Calculations on V4CrMn3 (P4/mmm) with AM05 yield a density of states N(E) averaged over approximately EF ± 0.2 eV of 0.653 states/eV per atom. With vdW-DF-cx+U, we obtain for La2Zn2Cu (C2/m) a density of states N(E) averaged over approximately EF ± 0.2 eV of 0.799 states/eV per atom. Calculations on UCuAs2 (P4/nmm) with OFR2 yield a density of states N(E) averaged over approximately EF ± 0.2 eV of 0.995 states/eV per atom, a spin polarisation near the Fermi level of 73.66 % and a max. atomic spin moment ms of 2.100 Bohr magnetons. With PBEsol+SOC, we obtain for Zr2Ag (Cmmm) a density of states N(E) averaged over approximately EF ± 0.2 eV of 1.464 states/eV per atom. Calculations on NiMnO2F2 (Cmmm) with DFT-r2SCAN (remark: not the ground state) yield a density of states N(E) averaged over approximately EF ± 0.2 eV of 0.548 states/eV per atom, a spin polarisation near the Fermi level of 98.92 % and a max. atomic spin moment ms of 3.320 Bohr magnetons. Calculations on Sn2S3Te (P3m1) with rev-vdW-DF2 yield a density of states N(E) averaged over approximately EF ± 0.2 eV of 0.262 states/eV per atom. With TPSS, we obtain for RhCu6Pt (P-6m2) a density of states N(E) averaged over approximately EF ± 0.2 eV of 0.560 states/eV per atom. With TM, we obtain for Pd4PtSe (C2/m) a density of states N(E) averaged over approximately EF ± 0.2 eV of 0.755 states/eV per atom. Calculations on BaPtCdGa2 (I-4m2) with BLYP yield a density of states N(E) averaged over approximately EF ± 0.2 eV of 0.533 states/eV per atom. With PBEsol+SOC, we obtain for ScTi2Fe3 (P4/mmm) a density of states N(E) averaged over approximately EF ± 0.2 eV of 0.733 states/eV per atom. Calculations on Nb2MnFeIr2Al2 (P-4m2) (+1.5% biaxial strain in the (001) plane) with PBEsol+SOC yield a density of states N(E) averaged over approximately EF ± 0.2 eV of 0.298 states/eV per atom, a max. atomic spin moment ms of 1.220 Bohr magnetons and a maximum on-site orbital magnetic moment (absolute value) of 0.013 Bohr magnetons. With DFT-r2SCAN, we obtain for Pt3Ni3VSi2 (I-4m2) (under 6 GPa pressure) a density of states N(E) averaged over approximately EF ± 0.2 eV of 0.446 states/eV per atom. With optB86b-vdW, we obtain for K2TiN2 (P-3m1) ((0001) in-plane biaxial strain of +2.4%, no out-of-plane cell relaxation) a density of states N(E) averaged over approximately EF ± 0.2 eV of 0.491 states/eV per atom. With DFT (LDA), we obtain for In4AlN3As2 (Cm) (+2% uniaxial deformation along [010], cell otherwise fixed) a density of states N(E) averaged over approximately EF ± 0.2 eV of 0.075 states/eV per atom. With HISS, we obtain for La4ZnAg5 (Amm2) a density of states N(E) averaged over approximately EF ± 0.2 eV of 0.609 states/eV per atom. With DFT-HSE06, we obtain for Pt3AgCu2Al2 (Pmmm) a density of states N(E) averaged over approximately EF ± 0.2 eV of 0.152 states/eV per atom, a Voigt–Reuss–Hill shear modulus of 75.87 GPa, a Hill-averaged Young's modulus of 199.3 GPa, a ν (Hill average) of 0.313, a longitudinal sound velocity vl (polycrystalline) of 4.662 km/s and a transverse sound velocity vt of the polycrystalline aggregate of 2.430 km/s. With DFT-PBEsol, we obtain for Fe4Co3Pd (I4/mmm) a density of states N(E) averaged over approximately EF ± 0.2 eV of 0.776 states/eV per atom, a spin polarisation near the Fermi level of -63.46 % and a max. atomic spin moment ms of 2.730 Bohr magnetons. With TASK, we obtain for Zr3Co2Ga3 (P-62m) a density of states N(E) averaged over approximately EF ± 0.2 eV of 0.480 states/eV per atom. Calculations on PtAl4Si (P4/mmm) with DFT (LDA) yield a density of states N(E) averaged over approximately EF ± 0.2 eV of 0.268 states/eV per atom. With optB86b-vdW, we obtain for Rh3Ni2 (R-3m) a density of states N(E) averaged over approximately EF ± 0.2 eV of 1.715 states/eV per atom, a spin polarisation near the Fermi level of -22.04 % and a max. atomic spin moment ms of 0.503 Bohr magnetons. Calculations on NbMoB (Cmcm) with BEEF-vdW yield a density of states N(E) averaged over approximately EF ± 0.2 eV of 0.417 states/eV per atom. With v2-sregTM, we obtain for VNi (P4/mmm) a density of states N(E) averaged over approximately EF ± 0.2 eV of 0.912 states/eV per atom and a ⟨vF⟩ of 3.650 10⁵ m/s. With DFT-PBEsol, we obtain for Mg2Pt2ZnIn (P-4m2) a density of states N(E) averaged over approximately EF ± 0.2 eV of 0.412 states/eV per atom, a Voigt–Reuss–Hill shear modulus of 15.90 GPa, a Hill-averaged Young's modulus of 45.10 GPa, a single-crystal elastic constant C11 of 116.9 GPa, a single-crystal elastic constant C12 of 81.99 GPa and a single-crystal elastic constant C13 of 77.25 GPa. With DFT (LDA), we obtain for CoPb8 (P-62m) (using the CoIn8 cell parameters) a density of states N(E) averaged over approximately EF ± 0.2 eV of 0.519 states/eV per atom.